formula & space group & theory & remark & heat of formation [eV atom⁻¹] & lab value \\
\hline
ZrNb2Si6 & C222 & HSE & - & -0.60 & - \\
Rh4As4SeS3 & Cm & r²SCAN & - & -0.70 & - \\
Mo2IrNiCu2Al2 & P-4m2 & BLYP & doubtful: it includes the strain energy of another functional's geometry & -0.09 & - \\
Ba2OsBiO6 & R-3 & r²SCAN & not the ground state & -2.05 & - \\
Rb2SF4Br2 & I4/mmm & LDA & - & -1.97 & - \\
Sc2HfN2 & R-3m & rVV10 & - & -1.54 & - \\
Ni2P & P-62m & r²SCAN & - & -0.49 & formation enthalpy -44 kcal/mol (298 K) \\
SrCuNiZn2 & Cmcm & r²SCAN & - & -0.12 & - \\
La2TeS & R-3m & SevenNet-l3i5 (machine-learned potential) & - & -1.88 & - \\
SrN6 & Fddd & optPBE-vdW & - & -0.29 & formation enthalpy 6.8 kJ/mol \\
ordered Cs0.5Li0.5AgBr2 & I222 & GGA-PBEsol & - & -1.08 & - \\
Nb3Cu & Cmmm & HSE & doubtful: it includes the strain energy of another functional's geometry & 0.05 & - \\
alpha-CaH2 & - & GGA-PBEsol & - & -0.62 & formation enthalpy -44.5 kcal/mol (298 K) \\
Hg4BeSe2Te3 & Imm2 & PET-OMat-S (machine-learned potential) & - & -0.19 & - \\
Pt5Au & P4/mmm & HSE & doubtful: it includes the strain energy of another functional's geometry & 0.01 & - \\
GeAl2O4 & Ama2 & GGA-PBEsol & - & -2.45 & - \\
Ag2InAlO2Se2 & P1 & HSE & - & -1.00 & - \\
TcPd2PtO6 & Cmmm & HSE & - & -0.46 & - \\
RbRhF6 & R-3m & LDA & - & -2.03 & - \\
TaVCSe2 & P3m1 & LDA & - & -0.78 & - \\
TlNaCdSnS4 & I-4 & vdW-DF-cx & doubtful: it relaxed to a cell whose proportions differ from the given one's by over 8% & -0.75 & - \\
Na4TlI5 & Immm & r²SCAN+D4 & - & -1.49 & - \\
ordered In2S0.5Se1.5Te & R3m & optB86b-vdW & doubtful: it includes the strain energy of another functional's geometry & -0.40 & - \\
SrAu2GeS2Se2 & C2 & HSE & - & -0.76 & - \\
Fe4Ga3 & I4/mmm & MS-PBEl & doubtful: it includes the strain energy of another functional's geometry & -0.12 & - \\
CdZn2O3 & P31m & LDA & doubtful: it includes the strain energy of another functional's geometry & -1.52 & - \\
In3PSb2 & Pmm2 & PET-OMat-S (machine-learned potential) & - & -0.12 & - \\
Nb2MoRu & Fm-3m & r²SCAN & - & -0.29 & - \\
Cs4TlI3Cl2 & P1 & r²SCAN+SOC & - & -1.79 & - \\
ordered W0.5Mo0.5Pt & Pmmm & HSE & doubtful: it includes the strain energy of another functional's geometry & -0.24 & - \\
RbMg4P2Bi & R-3m & optB86b-vdW & doubtful: it includes the strain energy of another functional's geometry & -0.54 & - \\
NiCu2Al & P4/mmm & SevenNet-l3i5 (machine-learned potential) & - & -0.31 & - \\